Computed values

Calculations on Co in place of one Ir atom 4.4 Å below the Ir(111) surface with BEEF-vdW on rescaled rev-vdW-DF2 geometries (remark: the same calculation in rev-vdW-DF2 missed its lab check on pure metals) yield a substitution energy relative to bulk Ir and ferromagnetic bulk Co of 0.20 eV.
With RPBE on rescaled rev-vdW-DF2 geometries, we obtain for Al in place of one Mo atom 0.7 Å below the Mo(111) surface (remark: the same calculation in rev-vdW-DF2 missed its lab check on pure metals) a reaction energy ΔE for host + Al(s) → Al-substituted host + Mo(s) of -0.70 eV and an E_seg (vs. equivalent site 5.2 Å deep, negative when this site is preferred) of -0.60 eV.
Calculations on substitutional Ta at a site 4.1 Å below the Cu(111) surface with r²SCAN+rVV10 on rescaled rev-vdW-DF2 geometries (remark: the same calculation in rev-vdW-DF2 missed its lab check on pure metals) yield a reaction energy ΔE for host + Ta(s) → Ta-substituted host + Cu(s) of 1.35 eV.
Calculations on the Al/Ni-terminated (110) face of NiAl with one hafnium atom substituted at a top-layer aluminum site with r²SCAN+rVV10 on rescaled rev-vdW-DF2 geometries (remark: the same calculation in rev-vdW-DF2 missed its lab check on pure metals) yield a reaction energy ΔE for host + Hf(s) → Hf-substituted host + Al(s) of 0.30 eV and an E_seg (vs. equivalent site 4.2 Å deep, negative when this site is preferred) of -0.60 eV.
Calculations on Al/Sc-terminated Al₃Sc(111) with one Sc atom 2.6 Å below the surface replaced by Ta with BEEF-vdW on rescaled rev-vdW-DF2 geometries (remark: the same calculation in rev-vdW-DF2 missed its lab check on pure metals) yield a reaction energy ΔE for host + Ta(s) → Ta-substituted host + Sc(s) of 0.69 eV and an E_seg (vs. equivalent site 4.9 Å deep, negative when this site is preferred) of -0.17 eV.
Calculations on Ni/Si-terminated NiSi(111) with one Si atom 0.3 Å below the surface replaced by Ge (axis convention b < a < c) with rev-vdW-DF2 (remark: this method missed its lab check on pure metals) yield a reaction energy ΔE for host + Ge(s) → Ge-substituted host + Si(s) of -0.07 eV and an E_seg (vs. equivalent site 4.9 Å deep, negative when this site is preferred) of -0.53 eV.
Calculations on I in place of one Ta atom 0.8 Å below the Si-terminated TaSi2(10-12) surface (I relaxes off the site) with RPBE on rescaled rev-vdW-DF2 geometries (remark: the same calculation in rev-vdW-DF2 missed its lab check on pure metals; a host atom moved far off its site) yield an incorporation energy of I in place of Ta (I supplied by gaseous HI minus ½ H₂, displaced atom going to crystalline Ta) of 1.17 eV.
Calculations on substitutional Ge at a site 3.7 Å below the Rh(100) surface with RPBE on rescaled rev-vdW-DF2 geometries (remark: the same calculation in rev-vdW-DF2 missed its lab check on pure metals) yield a reaction energy ΔE for host + Ge(s) → Ge-substituted host + Rh(s) of -0.59 eV.
Calculations on substitutional As on the Si site 3.5 Å below the Ni-terminated δ-Ni₂Si(100) surface (axis convention b < a < c) with r²SCAN+rVV10 on rescaled rev-vdW-DF2 geometries (remark: the same calculation in rev-vdW-DF2 missed its lab check on pure metals; the clean slab may be magnetic) yield an E_form(As_Si) with respect to AsH₃(g) − 3/2 H₂(g) and solid Si of 0.48 eV.
With rev-vdW-DF2, we obtain for Al/Ru-terminated RuAl(110) with one Ru atom 4.2 Å below the surface replaced by B (B moves off-site on relaxation) (remark: this method missed its lab check on pure metals) an E_form(B_Ru) with respect to BH₃(g) − 3/2 H₂(g) and solid Ru of 1.10 eV.
Calculations on S in place of one Pt atom 4.0 Å below the Si-terminated PtSi(011) surface (axes b < a < c) with r²SCAN+rVV10 on rescaled rev-vdW-DF2 geometries (remark: the same calculation in rev-vdW-DF2 missed its lab check on pure metals) yield an E_sub (S from H₂S(g) − H₂(g), Pt to Pt(s)) of 3.25 eV.
With rev-vdW-DF2, we obtain for Si-terminated C54-TiSi₂(111) with one outermost-layer Si atom replaced by Ag (a < b < c setting, Ag relaxes off-site) (remark: this method missed its lab check on pure metals; the clean surface is partly reconstructed) a reaction energy ΔE for host + Ag(s) → Ag-substituted host + Si(s) of 0.73 eV and an E_seg (vs. equivalent site 4.4 Å deep, negative when this site is preferred) of -1.19 eV.
With rev-vdW-DF2, we obtain for Hf in place of one Si atom 3.0 Å below the Si-terminated NiSi2(111) surface (remark: this method missed its lab check on pure metals) a reaction energy ΔE for host + Hf(s) → Hf-substituted host + Si(s) of -0.28 eV and an E_seg (vs. equivalent site 4.6 Å deep, negative when this site is preferred) of -0.31 eV.
Calculations on Ge in place of one Mo atom 1.2 Å below the Si-terminated hexagonal MoSi2(10-11) surface (Ge relaxes off the site) with BEEF-vdW on rescaled rev-vdW-DF2 geometries (remark: the same calculation in rev-vdW-DF2 missed its lab check on pure metals) yield a reaction energy ΔE for host + Ge(s) → Ge-substituted host + Mo(s) of 2.20 eV and an E_seg (vs. equivalent site 4.6 Å deep, negative when this site is preferred) of -2.55 eV.
With RPBE on rescaled rev-vdW-DF2 geometries, we obtain for I in place of one Ti atom 4.5 Å below the Ti(0001) surface (remark: the same calculation in rev-vdW-DF2 missed its lab check on pure metals; magnetic, but relaxed without spin) an incorporation energy of I in place of Ti (I supplied by gaseous HI minus ½ H₂, displaced atom going to crystalline Ti) of 1.08 eV.
With RPBE on rescaled rev-vdW-DF2 geometries, we obtain for C in place of one Si atom in the top plane of the Si-terminated MnP-type RhSi(011) surface (axes b < a < c) (remark: the same calculation in rev-vdW-DF2 missed its lab check on pure metals) a ΔE_sub for C replacing Si, with μ(C) = E(CH₄, gas) − 2 E(H₂, gas) and μ(Si) = E(solid Si) per atom of 4.36 eV and an E_seg (vs. equivalent site 4.2 Å deep, negative when this site is preferred) of -0.95 eV.
Calculations on Br substituting for one Mo atom at a depth of 1.5 Å in Si-terminated Mo₃Si(110) (Br moves off-site on relaxation) with BEEF-vdW on rescaled rev-vdW-DF2 geometries (remark: the same calculation in rev-vdW-DF2 missed its lab check on pure metals; metastable, as the impurity lies lower away from the site) yield an incorporation energy of Br in place of Mo (Br supplied by gaseous HBr minus ½ H₂, displaced atom going to crystalline Mo) of 2.09 eV and an E_seg (vs. equivalent site 4.1 Å deep, negative when this site is preferred) of -2.86 eV.
Calculations on B substituting for one Ta atom at a depth of 1.3 Å in Al-terminated Al₃Ta(110) (B moves off-site on relaxation) with r²SCAN+rVV10 on rescaled rev-vdW-DF2 geometries (remark: the same calculation in rev-vdW-DF2 missed its lab check on pure metals) yield an E_form(B_Ta) with respect to BH₃(g) − 3/2 H₂(g) and solid Ta of 2.57 eV and an E_seg (vs. equivalent site 4.0 Å deep, negative when this site is preferred) of -0.03 eV.
Calculations on the Al/Ir-terminated (110) face of IrAl with one magnesium atom substituted at a top-layer aluminum site with r²SCAN+rVV10 on rescaled rev-vdW-DF2 geometries (remark: the same calculation in rev-vdW-DF2 missed its lab check on pure metals) yield a reaction energy ΔE for host + Mg(s) → Mg-substituted host + Al(s) of 0.65 eV and an E_seg (vs. equivalent site 4.4 Å deep, negative when this site is preferred) of -0.15 eV.
With PBEsol on r²SCAN geometries, we obtain for Ru_W substitutional defect in amorphous WN (avg. over sites) (remark: not checked against measurements; a learned potential made the glass) a ΔE_sub, reference: bulk Ru, bulk W of 1.13 eV.
Calculations on B_Al in the surface plane of γ-TiAl(110) (Al termination) (indexing convention: 4 atoms per unit cell) with RPBE on rescaled rev-vdW-DF2 geometries (remark: the same calculation in rev-vdW-DF2 missed its lab check on pure metals) yield an E_form(B_Al) with respect to BH₃(g) − 3/2 H₂(g) and solid Al of 0.21 eV and an E_seg (vs. equivalent site 5.5 Å deep, negative when this site is preferred) of -0.66 eV.
Calculations on substitutional Ag at a site 1.9 Å below the Pd(100) surface with RPBE on rescaled rev-vdW-DF2 geometries (remark: the same calculation in rev-vdW-DF2 missed its lab check on pure metals) yield a reaction energy ΔE for host + Ag(s) → Ag-substituted host + Pd(s) of -0.04 eV and an E_seg (vs. equivalent site 3.9 Å deep, negative when this site is preferred) of -0.03 eV.
Calculations on Ga substituting for one Ru atom 3.9 Å beneath the stepped Ru(10-15) surface with r²SCAN+rVV10 on rescaled rev-vdW-DF2 geometries (remark: the same calculation in rev-vdW-DF2 missed its lab check on pure metals) yield an E_form(Ga_Ru) with respect to GaH₃(g) − 3/2 H₂(g) and solid Ru of -1.76 eV.
With BEEF-vdW on rescaled rev-vdW-DF2 geometries, we obtain for Ge substituting for one Nb atom at a depth of 3.3 Å in Si-terminated NbSi₂(10-12) (remark: the same calculation in rev-vdW-DF2 missed its lab check on pure metals; metastable, as a structure with a displaced host atom lies lower) a reaction energy ΔE for host + Ge(s) → Ge-substituted host + Nb(s) of 4.09 eV and an E_seg (vs. equivalent site 4.1 Å deep, negative when this site is preferred) of -0.39 eV.